DFT results

1. MnVSe3F (space group P3m1): r²SCAN+rVV10 energy of formation -1.31 eV per atom